| Crystal | Symmetry | System | Method | Density of states within about 0.4 eV of the Fermi level [states/eV per atom] |
|---|---|---|---|---|
| Mg3Ag4Al | R-3m | Zn substituting for Al, 1 in 4 | HISS | 0.230 |
| YNiCuZn | R3m, no. 160 | neutral Ni antisite on the Y site, supercell size: 32 atoms | DFT-r2SCAN | 0.559 |
| TiF | - | Br substituting for F in a sheet, 1 in 18 | HISS | 0.236 |
| NbPd6Cu | P4/mmm, no. 123 | neutral Pd vacancy (next to 4 Nb and 8 Pd), supercell size: 32 atoms | N12 | 0.717 |
| Ca2Pt3ZnSi4 | C222, no. 21 | - | vdW-DF-C09 | 0.387 |
| Mg3La3AuIn2 | P31m, no. 157 | substitutional Hg impurity at the In site, sublattice concentration 1/12 | OFR2 | 0.855 |
| Mg6Rh2Pd | P-3m1 | - | optB88-vdW | 0.350 |
| Pt11Al5 | P2/m, no. 10 | neutral Pt vacancy (site 1 of 7), supercell size: 32 atoms | HISS | 0.251 |
| Hf6RhSn2 | P-62m, no. 189 | substitutional Nb impurity at the Hf site (13-fold site), sublattice concentration 1/18 | r2SCAN+rVV10 | 0.701 |
| CaAg4P2 | Cmmm, no. 65 | neutral native Ca interstitial, supercell size: 35 atoms | DFT (LDA) | 0.246 |
| CaMg11Pd | C2/m, no. 12 | - | HISS | 0.403 |
| Ba5Al5P | P-6m2, no. 187 | neutral P vacancy, supercell size: 44 atoms | MS-PBEl | 0.426 |